Within SevenNet-0 (machine-learned potential), zinc-blende cadmium selenide (uniaxial [111] strain of +3%, laterally clamped) is found to have an E_strain of 5.592 meV/atom and a tension-positive uniaxial stress of 1.953 GPa.
GeSi7 in P3m1 (-1% biaxial strain in the (10-10) plane) was studied in DFT-PBEsol, where its E_strain equals 2.697 meV/atom and its mean in-plane stress σ_∥ (positive = tensile) equals -2.146 GPa.
orthorhombic Ga2AlNP2 in Imm2 (-2% equibiaxial strain in (001)) was studied in DFT-PBEsol, where its E_strain equals 7.404 meV/atom and its mean in-plane stress σ_∥ (positive = tensile) equals -3.486 GPa.
HP3-silicon disulfide (shear strain of +1.12% between the [110] and [001] directions) was studied in DFT (LDA), where its E_strain equals 0.340 meV/atom and its τ equals 0.477 GPa.
orthorhombic ordered Sn0.5Ge0.5 in Pmna (uniaxial [010] strain of +2%, laterally clamped) was studied in GFN1-xTB (tight binding), where its E_strain equals 2.990 meV/atom and its tension-positive uniaxial stress equals 1.822 GPa.
monoclinic CdGeAsSb in Cc (+2% biaxial strain parallel to (100), zero out-of-plane strain) was studied in DFT-PBEsol, where its E_strain equals 8.411 meV/atom and its mean in-plane stress σ_∥ (positive = tensile) equals 2.317 GPa.
scheelite-type hafnium germanate (uniaxially strained by +2.4% along [100]) was studied in PET-OMat-S (machine-learned potential), where its E_strain equals 5.696 meV/atom and its tension-positive uniaxial stress equals 7.302 GPa.
Within DFT (r2SCAN), LiNbO3-type zinc metastannate (+3% biaxial strain parallel to (11-20), zero out-of-plane strain) is found to have an E_strain of 25.18 meV/atom and a mean in-plane stress σ_∥ (positive = tensile) of 11.16 GPa.